Computed values

compound & space group & system & functional & nearest-neighbor distance of Ga in bulk, q = +1 [Å] & Löwdin atomic charge on Ga in the bulk (q = +1) [e] \\
\hline
Si & Fd-3m & interstitial Ga at the 30° Shockley partial, Burgers vector 1/6⟨112⟩, line along ⟨110⟩, glide plane (111), core structure: glide set, with its core atoms paired along the line, one defect per 15.4 Å of line & r2SCAN & 2.48 & -0.04 \\